DFT results

| formula | symmetry | theory | result |
|---|---|---|---|
| Cu3SbTe4 | I-42m | HSE06 | volume per atom 28.2 Å3/atom |
| Sc5TiN6 (scandium titanium nitride) | C2/m, No. 12 | r2SCANh | computed band gap 0.00 eV |